Simulation summary

At the r2SCAN ΔSCF on r2SCAN+rVV10 geometries level, a Hf atom (in C12H33HfN4; bonded to 4 N, and to O of the surface) of reacted Hf(NEtMe)4 (turned into C12H33HfN4 (with H from the slab, on O)) on (0001)-oriented crystalline SiO₂ (α-quartz) with 9.7 geminal surface hydroxyls per nm² (adsorption density 0.70 nm⁻²) (remark: its lab check passed, but had no case like this; its calibration, in a metal, may not carry over; other products may be lower; less sure for a transition metal in a compound) shows a core-level Hf 4f7/2 binding energy (from the vacuum level of the adsorbate-free surface, calibrated to one measured line) of 20.63 eV.
According to HSE06 ΔSCF on r2SCAN+rVV10 geometries, a surface Hf atom (bonded to 6 O, and to Br of the adsorbate; 1.6 Å below the adsorbate-free surface's top heavy atom; one of 3 alike) beside intact adsorbed HfBr4 on hydroxylated (-111) face of monoclinic-phase HfO₂ bearing 2.3 terminal and 2.3 bridging OH groups per square nanometer (adsorption density 0.76 nm⁻²) (remark: its lab check passed, but had no case like this; its calibration, in a metal, may not carry over; at best metastable, as a reacted form is lower; a bond of the surface opens; less sure for a transition metal in a compound) has a core-level Hf 4f7/2 binding energy (from the vacuum level of the adsorbate-free surface, calibrated to one measured line) of 21.45 eV.
According to r2SCAN ΔSCF on r2SCAN+rVV10 geometries, a Hf atom (bonded to 4 O, and to 2 N of the surface) of intact adsorbed Hf(OMe)4 on NH₂/NH-terminated a-Si₃N₄ (4.3 NH₂ nm⁻², 4.3 NH nm⁻²) (adsorption density 0.86 nm⁻²) (remark: its lab check passed, but had no case like this; one small patch, and a learned potential made the glass; the surface is metastable, as it has a lower form; its calibration, in a metal, may not carry over; less sure for a transition metal in a compound) has a core-level Hf 4f7/2 binding energy (from the vacuum level of the adsorbate-free surface, calibrated to one measured line) of 20.38 eV.
According to RPBE ΔSCF on r2SCAN+rVV10 geometries, a Hf atom (bonded to 4 N, and to 2 Ir of the surface) of intact adsorbed Hf(NMe2)4 on clean Ir(111) (adsorption density 0.98 nm⁻²) (remark: its lab check passed, but had no case like this; its calibration, in a metal, may not carry over; less sure for a transition metal in a compound) has a core-level Hf 4f7/2 binding energy (from the Fermi level, calibrated to one measured line) of 15.01 eV.
According to PBEsol ΔSCF on r2SCAN+rVV10 geometries, a Hf atom (in C12H33HfN4; bonded to 4 N, and to O of the surface) of reacted Hf(NEtMe)4 (turned into C12H33HfN4 (with H from the slab, on O)) on non-crystalline Al₂O₃ carrying 7.2 OH per nm² of surface (adsorption density 0.45 nm⁻²) (remark: its lab check passed, but had no case like this; one small patch, and a learned potential made the glass; the surface is metastable, as it has a lower form; its calibration, in a metal, may not carry over; other products may be lower; less sure for a transition metal in a compound) has a core-level Hf 4f7/2 binding energy (from the vacuum level of the adsorbate-free surface, calibrated to one measured line) of 20.40 eV.
According to PBEsol ΔSCF on r2SCAN+rVV10 geometries, a Hf atom (bonded to 4 Cl, and to 2 N of the surface) of intact adsorbed HfCl4 on NH₂/H-terminated AlN(10-10) (one NH₂ on each top-layer Al, one H on each top-layer N) (adsorption density 1.08 nm⁻²) (remark: its lab check passed, but had no case like this; its calibration, in a metal, may not carry over; less sure for a transition metal in a compound) has a core-level Hf 4f7/2 binding energy (from the vacuum level of the adsorbate-free surface, calibrated to one measured line) of 20.59 eV.